Calculated properties

With hybrid DFT (HSE06), we obtain for a Si-on-As substitution (next to 2 As and 8 V) in vanadium arsenide V5As3 (space group C2/c, #15) (1-in-12 replacement) (remark: doubtful: the average over energy may be far from the value at the Fermi level itself, and can even change the other way) an electronic DOS in a window of about ±0.4 eV centered on the Fermi energy of 0.405 states/eV per atom.

With DFT (r2SCAN), we obtain for the cesium potassium lead bromide CsKPb2Br6 (space group Amm2, #38) a S-wave velocity of the polycrystalline material of 1.255 km s⁻¹ and a Debye temperature (elastic) of 125.7 K.

With DFT (LDA), we obtain for the (010) surface of scandium bismuth selenide ScBi3Se6 (space group P21/m, #11) (8.0 Å thick layer) (remark: doubtful: it includes the strain energy of another functional's geometry) a surface energy per unit area of 0.48 J m-2.

Calculations on a neutral Zn vacancy (8-fold site) in Ca2Pt4Zn3Sn (space group P-4m2) (30-atom cell) with r2SCAN+SOC yield an electronic DOS in a window of about ±0.4 eV centered on the Fermi energy of 0.342 states/eV per atom.

Calculations on HgCu2GeSSe3 (010) (space group Cm, #8) (8.0 Å thick layer) with r2SCAN+D3(BJ)-ATM+SOC (remark: doubtful: it includes the strain energy of another functional's geometry) yield a surface energy per unit area of 0.57 J m-2.

Calculations on a neutral P antisite on the In site in indium gallium aluminum phosphide InGa2AlP4 (space group Pmm2, #25) (32-atom cell, chemical potentials of the pure elements) with hybrid DFT (HSE06) (remark: doubtful: it includes the strain energy of another functional's geometry) yield an E_f of 2.74 eV.

With DFT (r2SCAN), we obtain for Zr7C2N5 (space group C2/m, #12) a lattice constant a of 5.667 Å, a unit-cell edge length b of 3.272 Å and a unit cell dimension c of 18.77 Å.

With HSE12s, we obtain for a free-standing 2D crystal of Ga6Te3SeS2 (space group Cm, #8) (N = 2 layers) a calculated energy gap of 2.17 eV.

With hybrid DFT (HSE06), we obtain for the (101) surface of Ti2Ni2Ga (space group P4/mbm) (9.6 Å film) a work function φ of 3.62 eV.

Calculations on a neutral Sn vacancy (site 2 of 3) in Ba2Pd3AuSn4 (space group P-4m2) (30-atom cell, from the pure elements) with optB88-vdW (remark: doubtful: it includes the strain energy of another functional's geometry) yield an E_f of 1.68 eV.

With r2SCAN+D3(BJ), we obtain for the neutral Nb self-interstitial in potassium niobium chloride K2NbCl6 (space group P-3m1, #164) (27 atoms per supercell) an electronic DOS in a window of about ±0.4 eV centered on the Fermi energy of 0.562 states/eV per atom.

Calculations on the (010) surface of KNaPdS2 (space group Cmc21) (11.0 Å film) with DFT (r2SCAN) yield a calculated energy gap of 0.34 eV.

Calculations on Ta6TeS3 (space group Amm2, #38) with r2SCAN+D3(BJ) yield a calculated energy gap of 0.00 eV.

With DFT (LDA), we obtain for a Bi-on-Cr substitution (site 2 of 2) in chromium molybdenum vanadium oxide Cr2MoVO6 (space group R3, #146) (1-in-8 replacement) an electronic DOS in a window of about ±0.4 eV centered on the Fermi energy of 0.467 states/eV per atom, a spin polarisation in the vicinity of the Fermi level of -34.25 %, a total magnetization of the cell of 1.831 μ_B and a largest on-site spin moment of 2.110 μ_B.

With PET-OMat-S (machine-learned potential), we obtain for the (100) surface of Sc2FeAl4Ge2 (space group I4/mmm) (8.0 Å film) a surface energy per unit area of 1.36 J m-2.

Calculations on the (11-20) surface of Sc2GeTe (space group P63/mmc) (4.0 Å film) with DFT (LDA) yield a CBM depth below vacuum of 4.73 eV.

With hybrid DFT (HSE06), we obtain for a thin film exposing the (100) face of strontium indium oxide Sr2In2O5 (film thickness ~14 Å, plane indexed on the ordered lattice, Ca replacing the outermost Sr atoms) a CBM depth below vacuum of 2.58 eV.

With DFT (LDA), we obtain for a neutral Ca antisite on the Ge site (3-fold site) in calcium zinc germanide CaZnGe (space group P31m, #157) (27-atom cell, chemical potentials of the pure elements) (remark: doubtful: it includes the strain energy of another functional's geometry) an E_f of 3.22 eV.

With DFT (r2SCAN), we obtain for orthorhombic antiperovskite Sr3SiO (100) (10.6 Å thick layer) a surface energy per unit area of 0.64 J m-2.

Calculations on the cobalt nitride Co8N (space group Fm-3m, #225) with MACE-MPA-0 (machine-learned potential) yield a GH of 98.72 GPa, a Hill Young's modulus EH of 251.4 GPa, a c11 of 285.2 GPa, a c12 of 135.0 GPa, a c44 of 118.6 GPa and a ν (Hill average) of 0.274.

Calculations on a neutral vacancy on the Si sublattice (site 1 of 10) in tin silicide SnSi5 (space group P1, #1) (36-atom simulation cell, Sn-rich chemical potentials) with DFT (r2SCAN) yield an E_f of 2.57 eV.

With DFT (r2SCAN), we obtain for a Mg-on-Al substitution in AlZr3C2 MAX phase (1-in-6 replacement) an electronic DOS in a window of about ±0.4 eV centered on the Fermi energy of 0.336 states/eV per atom.

Calculations on a neutral B interstitial in Au5Cu3Sn8 (space group P-3m1) (48-atom cell) with HISS yield an electronic DOS in a window of about ±0.4 eV centered on the Fermi energy of 0.299 states/eV per atom.

Calculations on intermetallic HfZrIrNi (space group F-43m, #216) with PBEsol+DMFT yield a calculated energy gap of 0.00 eV.

Calculations on the (100) surface of Ir3RhAl4 (space group I4/mmm) (6.3 Å film) with DFT (r2SCAN) yield a calculated energy gap of 0.00 eV.

With HISS, we obtain for Pt substituting for Mg in Mg2SiO4 (space group Fd-3m) (1 in 16) a calculated largest eigenvalue gap in the neighborhood of the Fermi level of 4.275 eV, a calculated E_gap (HOMO-LUMO) of 4.275 eV, a total magnetization of the cell of 2 μ_B and a largest on-site spin moment of 1.394 μ_B. Measurements on undoped Mg2SiO4 (forsterite, Pnma) find a band gap of 8.4 eV (single crystal).

Calculations on the (100) surface of cesium vanadium fluoride Cs2VF4 (space group I4/mmm, #139) (8.5 Å thick layer) with hybrid DFT (HSE06) (remark: not the ground state) yield a calculated energy gap of 1.93 eV.

Calculations on intermetallic Y4Au3Zn (110) (space group P4/mmm, #123) (7.5 Å thick layer) with HSE12s yield a work function φ of 3.40 eV.

With HISS, we obtain for a Fe-on-Mn substitution in G-phase Al12Mn (1-in-4 replacement) an electronic DOS in a window of about ±0.4 eV centered on the Fermi energy of 0.208 states/eV per atom.

Calculations on the (10-10) surface of scandium ruthenium silicide ScRuSi (space group P-62m, #189) (5.9 Å thick layer) with HISS+SOC (remark: doubtful: it includes the strain energy of another functional's geometry) yield a surface energy per unit area of 2.56 J m-2.

Calculations on intermetallic YbAu3 (100) (space group Pmmn, #59) (7.4 Å thick layer) with BEEF-vdW (remark: 4f levels left out) yield a calculated energy gap of 0.00 eV.

Calculations on TaMo2ReSe8 (space group Pmm2) with PBEsol+DMFT yield a largest lasting magnetic moment of any d shell in the paramagnetic regime of 0.139 μ_B and a maximum instantaneous local moment of a d shell of 1.764 μ_B.